CsI2O5F (Cm)
functional: r²SCAN+rVV10
enthalpy of formation: -0.9 eV per atom

KBaBi (P63/mmc)
functional: r²SCAN+rVV10
bulk modulus K: 23 GPa

magnesium nitride chloride (Mg$_2$NCl) (R$\bar{3}$m, #166)
functional: r²SCAN+rVV10, averaged at 300 K
average hole effective mass: 1.80 m0

fluorite-type In$_2$Pt
functional: phonons alone in PBEsol, at 300 K
electron mean free path at 300 K: 17.3 nm

LiCrS2 (I41/amd)
functional: r²SCAN+rVV10
density: 3.32 g cm⁻³
energy above the convex hull of competing phases: 126 meV/atom
atomization energy per atom: 4.06 eV per atom
measured: LiCrS2 (ordered NiAs type, P-3m1): density = 3.26 g/cm³ (X-ray density, X-ray diffraction)

AsCdRb (P4/nmm, #129)
functional: r²SCAN+rVV10
enthalpy of formation: -0.5 eV per atom

MoTcZn (I4mm, #107)
functional: PBEsol
ω$_{ln}$: 17.1 meV
intrinsic London penetration depth: 62 nm
ξ$_0$ (clean limit): 19 nm
Fermi-surface variation of the superconducting energy gap Δ: 49 %
λ × mean-squared phonon energy: 373 meV²

Ru$_2$TaTb (Fm$\bar{3}$m, #225), temperature: 300
functional: scattering in proportion to the density of states in r²SCAN with spin-orbit coupling
Seebeck coefficient α (no doping, 300 K, 1/τ ∝ DOS): -4 uV/K

Ni$_2$Pt$_2$RhY (Cmmm, #65)
functional: r2SCAN
calculated band gap E$_g$: 0.0 eV

SbTe$_3$Tl$_3$ (P1, #1), gap: HSE06, wavelength: 589, thickness: 500
functional: r²SCAN+rVV10 with independent particles and HSE06's gap, at long wavelengths
static refractive index in the independent-particle approximation: 4.26
IPA birefringence Δn(0) in the static limit: 0.708

WC-type HfS (P-6m2)
functional: r2SCAN
density: 10.22 g cm⁻³
energy above the convex hull of competing phases: -154 meV/atom
D(E$_F$): 0.05 per eV per atom

Tc$_2$Zr (Fd$\bar{3}$m, #227)
functional: PBEsol
density: 9.55 g cm⁻³
D(E$_F$): 1.30 per eV per atom

LiPd$_2$Sr$_2$ (Immm, #71)
functional: r2SCAN
cell volume per atom: 24 Å3/atom

OSbTbZn (P4/nmm, #129)
functional: HSE06
remark: 4f levels left out
calculated E$_g$ (direct): 1.10 eV

AgCdLaP$_2$ (P3m1, #156)
functional: r²SCAN, of the electrons alone, at long wavelengths
optical anisotropy Δn: 0.040
RI: 3.650

Rh2Al2Si (P-3m1)
functional: r2SCAN
enthalpy of formation: -0.8 eV per atom

AuCs$_3$Sn$_4$ (Pmmn, #59)
functional: r²SCAN+rVV10
cell volume per atom: 42 Å3/atom

Nb3GaB4 (P-6m2)
functional: r2SCAN
cell volume per atom: 11 Å3/atom

F$_3$KLi$_2$ (I4/mmm, #139)
functional: HSE06
calculated band gap E$_g$: 9.5 eV

NbSeBr (P63mc)
functional: optB86b-vdW
cell volume per atom: 22 Å3/atom

NiBi6Br (Cm)
functional: r²SCAN+rVV10
cell volume per atom: 32 Å3/atom

AlNiSi$_2$ (P3m1, #156)
functional: r²SCAN+rVV10, from the Fermi surface
mean plasma energy ħω_p: 4.19 eV

Cs$_2$O$_7$Tl$_2$V$_2$ (P$\bar{3}$m1, #164)
functional: r2SCAN
hole effective mass in the heaviest direction: 1.66 m0
separation ΔE between the top valence band and the next lower band at the hole band edge: 0.77 eV
minimum CB to CB+1 separation ΔE$_{min}$ around the CBM: 0.00 eV
minimum VB1–VB2 splitting over states near the VBM: 0.67 eV
energy separation between the CBM and the opposite-spin conduction band edge: 0.00 eV
splitting between the spin-up and spin-down valence band maxima: 0.00 eV

ThGeSe (I4/mmm)
functional: rev-vdW-DF2
cell volume per atom: 24 Å3/atom